At the r2SCAN+rVV10 level, lanthanum-doped Hf₀.₅Zr₀.₅O₂, antipolar orthorhombic phase (Pbca), 12.5% of cation sites doped, 3.12% of oxygen sites vacant as compensation (in-plane lattice fixed to the polar phase's (001) plane at -2% biaxial strain, most stable orientation of this phase, one Hf₁₄Zr₁₄La₄O₆₂ special quasirandom structure) (remark: not checked against measurements) shows an energy relative to the monoclinic film of -47.6 meV per formula unit.

At the GGA-PBEsol level, tetragonal P42/nmc HfO₂ with La substituting 12.5% of the cation sites and charge-compensating vacancies on 3.12% of the O sites (in-plane lattice fixed to the polar phase's (111) plane at +2% biaxial strain, most stable orientation of this phase, one Hf₂₈La₄O₆₂ special quasirandom structure) (remark: the same calculation in r2SCAN+rVV10 missed its lab check; the tetragonal cell is distorted, and is tetragonal only on average) shows an energy relative to the monoclinic film of -46.6 meV per formula unit.

According to HSE06 on r2SCAN+rVV10 geometries, polar orthorhombic (Pca21) ZrO₂ with Ga on 12.5% of the cation sites and compensating vacancies on 3.12% of the O sites (in-plane lattice fixed to the polar phase's (001) plane at -2% biaxial strain, most stable orientation of this phase, one Zr₂₈Ga₄O₆₂ special quasirandom structure) (remark: not checked against measurements) has an energy relative to the monoclinic film of 12.1 meV per formula unit.

According to HSE06 on r2SCAN+rVV10 geometries, polar orthorhombic (Pca21) ZrO2 with La on 12.5% of the cation sites and compensating vacancies on 3.12% of the O sites (clamped to the polar phase's (001) plane at -2% biaxial strain, in its own lowest orientation, one quasi-random Zr28La4O62 cell) (remark: not checked against measurements; the best-oriented polar phase is strongly distorted) has an energy relative to the monoclinic film of -20.7 meV per formula unit.